{"compound": "cubic PuFr2I6", "space_group": "#225", "method": "r²SCAN+rVV10", "electron density of states mass [m_e]": 5.8, "effective density of conduction states at 300 K [per cm³]": 3.5e+20, "distance to the next conduction band of its spin [eV]": 0.00, "hole mass [m_e]": 11, "hole density of states mass [m_e]": 9.1, "effective density of valence states at 300 K [per cm³]": 6.9e+20}
{"compound": "cubic ZrAg2TeO6", "space_group": "#225", "method": "r²SCAN", "electron density of states mass [m_e]": 0.34, "effective density of conduction states at 300 K [per cm³]": 5.1e+18, "distance to the next conduction band [eV]": 1.89, "hole mass [m_e]": 3.0, "hole density of states mass [m_e]": 5.9, "effective density of valence states at 300 K [per cm³]": 3.6e+20}
{"compound": "hexagonal K3Li2Ba3Al4O20B6F", "space_group": "#190", "method": "r²SCAN", "electron density of states mass [m_e]": 0.53, "effective density of conduction states at 300 K [per cm³]": 9.6e+18, "distance to the next conduction band [eV]": 0.48, "hole mass [m_e]": 13, "hole density of states mass [m_e]": 11, "effective density of valence states at 300 K [per cm³]": 9e+20}
{"compound": "tetragonal ZrCrCeO6", "space_group": "#102", "method": "r²SCAN+U", "electron density of states mass [m_e]": 6.2, "effective density of conduction states at 300 K [per cm³]": 3.9e+20, "distance to the next conduction band of its spin [eV]": 0.00, "distance to the conduction bottom of the other spin [eV]": 1.37, "hole mass [m_e]": 5.3, "hole density of states mass [m_e]": 8.4}
{"compound": "tetragonal ordered Cd0.75Zn0.25Te", "space_group": "#121", "method": "r²SCAN+rVV10", "electron density of states mass [m_e]": 0.099, "effective density of conduction states at 300 K [per cm³]": 7.8e+17, "distance to the next conduction band [eV]": 1.39, "hole mass [m_e]": 0.57, "hole density of states mass [m_e]": 1.4, "effective density of valence states at 300 K [per cm³]": 4.3e+19}
{"compound": "hexagonal GdCsTe2", "space_group": "#194", "method": "r²SCAN+rVV10", "electron density of states mass [m_e]": 0.92, "effective density of conduction states at 300 K [per cm³]": 2.2e+19, "distance to the next conduction band of its spin [eV]": 0.00, "hole mass [m_e]": 0.76, "hole density of states mass [m_e]": 2.5, "effective density of valence states at 300 K [per cm³]": 1e+20}
{"compound": "orthorhombic AuK2Br2Cl2", "space_group": "#69", "method": "r²SCAN+rVV10", "electron density of states mass [m_e]": 3.4, "effective density of conduction states at 300 K [per cm³]": 1.6e+20, "distance to the next conduction band of its spin [eV]": 1.96, "hole mass [m_e]": 1.8, "hole density of states mass [m_e]": 6.6, "effective density of valence states at 300 K [per cm³]": 4.2e+20}
{"compound": "K2Hg(BrO3)2(NO3)2", "space_group": "Pnnm", "method": "r²SCAN", "electron density of states mass [m_e]": 1.5, "effective density of conduction states at 300 K [per cm³]": 4.7e+19, "distance to the next conduction band [eV]": 0.01, "hole mass [m_e]": 19, "hole density of states mass [m_e]": 17, "effective density of valence states at 300 K [per cm³]": 1.7e+21}
{"compound": "trigonal Bi2SrBa2", "space_group": "#164", "method": "r²SCAN+rVV10", "electron density of states mass [m_e]": 0.65, "effective density of conduction states at 300 K [per cm³]": 1.3e+19, "distance to the next conduction band [eV]": 0.55, "hole mass [m_e]": 0.31, "hole density of states mass [m_e]": 0.58, "effective density of valence states at 300 K [per cm³]": 1.1e+19}
{"compound": "rhombohedral Sr2SeBr2", "space_group": "#166", "method": "r²SCAN+rVV10", "electron density of states mass [m_e]": 2.0, "effective density of conduction states at 300 K [per cm³]": 6.9e+19, "distance to the next conduction band [eV]": 1.44, "hole mass [m_e]": 2.0, "hole density of states mass [m_e]": 3.8, "effective density of valence states at 300 K [per cm³]": 1.9e+20}
{"compound": "trigonal ScCdAgCl6", "space_group": "#163", "method": "r²SCAN+rVV10", "electron density of states mass [m_e]": 10, "effective density of conduction states at 300 K [per cm³]": 8e+20, "distance to the next conduction band [eV]": 0.00, "hole mass [m_e]": 2.5, "hole density of states mass [m_e]": 7.5, "effective density of valence states at 300 K [per cm³]": 5.2e+20}
{"compound": "triclinic Ag3Mo3O13As", "space_group": "#2", "method": "r²SCAN", "electron density of states mass [m_e]": 11, "effective density of conduction states at 300 K [per cm³]": 9.3e+20, "distance to the next conduction band [eV]": 0.01, "hole mass [m_e]": 16, "hole density of states mass [m_e]": 12, "effective density of valence states at 300 K [per cm³]": 1.1e+21}